Simulation summary

Crystal; Case; Method; Remark; Result
AlMe2Cl adsorbed on Si(100)-(2×1), with one OH and one H on each dimer, and every OH on the same side of the row; coverage 0.85 × 10¹⁴ cm⁻², molecular state; r2SCAN+rVV10; -; "q_ads (Bader, net) 0.03 e; adsorption-induced change in vacuum level, ΔE_vac 0.58 eV"
clean (0001) face of Al2O3 in the alpha phase; "surface O atom (bonded to 3 Al, and to Zr of the adsorbate; 0.1 Å below the adsorbate-free surface's top heavy atom; one of 3 alike) beside reacted ZrCp(NMe2)3 (split into C6H18N3Zr (on Al and O) and C5H5 (on Al)), adsorbate coverage of 0.73 per nm²"; r2SCAN ΔSCF on r2SCAN+rVV10 geometries; "its lab check passed, but had no case like this; other products may be lower"; "O 1s BE (vs. E_vac of the adsorbate-free surface, one-point calibration to experiment) 535.90 eV; O 1s chemical shift referenced to the substrate's own O 1s line 0.56 eV; O 1s BE shift from the substrate line (initial-state part only) 0.64 eV; relaxation contribution to the O 1s chemical shift with respect to the substrate peak -0.08 eV"
P21/c-phase Hf0.5Zr0.5O2 doped with aluminum (6.25% of cations), with oxygen vacancies on 1.56% of oxygen sites for charge compensation and on another 1.56% without compensation; fully relaxed, single Hf15Zr15Al2O62 SQS; r2SCAN+rVV10; -; "mass density ρ 7.717 g/cm^3; ω_eff of the polar phonons 351 cm-1"
O vacancy near the amorphous SiO2/amorphous InGaZnO4 interface; 1.6 Å into the amorphous SiO2 from interface 1, total charge +2, reaction: H in the O vacancy + H on a nearby anion → the vacancy + H2; HISS; "one path at one site in one model; an end point may not be fully relaxed; may include a change elsewhere in the stack; the path dips below its start; not checked against measurements"; reaction energy 0.87 eV
gaseous Ga(OAc); name: (acetato)gallium; ωB97M-V//ωB97X-D3(BJ); "more diffuse functions might bind the anion more; the ion is at best metastable"; "Ga 4p AO contribution to the excess-electron MO (optimized anion) 98 %; rms radius of the added electron's orbital at the anion equilibrium geometry 2.7 angstrom"
Pca2₁ ZrO2 with Si on 6.25% of cation sites, the dopants filling neighbouring cation planes one after another along b; no external stress, supercell composition Zr30Si2O64; r2SCAN+rVV10; not checked against measurements; average high-frequency dielectric constant ε∞ 4.95
subsurface P interstitial at the Si-terminated CoSi2(111) surface; 2.0 × 10¹⁴ P atoms/cm², most stable position in the 2.58–5.16 Å depth range; rev-vdW-DF2; metastable, as a structure with a displaced host atom lies over 1 eV lower; "vertical position of P above the clean surface's outermost atoms -5.03 angstrom; shortest P–Si distance 2.18 angstrom; shortest P–Co distance 2.27 angstrom; P Bader charge -0.85 e"
cyclo[CH2CHCHCHCHCH](ads) on TiSi(210) (Si-terminated, axis convention b < c < a); -; optB88-vdW//rev-vdW-DF2; the same calculation in rev-vdW-DF2 missed its lab check; E_f (vs. CH4(g), H2(g)) 5.93 eV